Simulation summary

Crystal & Case & Method & Remark & Result \\
\hline
perovskite PbTiO3 & (110) film at 0% biaxial strain, space group P1, pseudocubic axes a ≤ b, single domain at 0 K and fixed strain & DFT (LDA) & the same calculation in r2SCAN+rVV10 missed its lab check; the cell is polar, so this may be a frozen ferroelectric's response & mean static permittivity 262; static permittivity normal to the film 135; static permittivity along a 208; static permittivity along b 65.7; static permittivity along c 510 \\
hydroxylated monoclinic ZrO2(-111), with 4.5 bridging OH per nm² & C atom (bonded to 2 C and F, and to Zr of the surface) of intact adsorbed hexafluorobutadiene, coverage 0.75 per nm² & HSE06 ΔSCF on r2SCAN+rVV10 geometries & its lab check passed, but had no case like this & core-level C 1s binding energy (from the vacuum level of the adsorbate-free surface, calibrated to one measured line) 290.69 eV \\
initially bare Si(100), with buckled dimers (p(2×2)), after adding 10.2 Cl per nm² & one impact of a neutral 15 eV Ar atom, incident along the normal, aimed at a point 0.1 Å from the highest Si atom, on a line that passes 1.85 Å from Cl 1.0 Å above the top and 0.10 Å from Si at the top, slab at 0 K, at the moment of the greatest force on the projectile & DFT-r2SCAN & not checked against measurements; one trajectory, not a mean & potential energy (relative to the slab at rest and the projectile far away) 9.31 eV \\
Rh(Me-amd)(CO)2 adsorbed on Rh(111) precovered with 11.4 Al per nm² & 1.57 nm² cell, Me-amd: N,N'-dimethylacetamidinate & RPBE//rev-vdW-DF2 & the same calculation in rev-vdW-DF2 missed its lab check on clean surfaces; the surface itself rearranges; the layer rearranges into a higher form than its reference, and a lower one may exist; an adsorbed state may be short-lived; it may split as it lands; the layer has a lower arrangement that the search missed; the search may have missed a lower arrangement of the layer & adsorption energy (negative if bound) -1.77 eV \\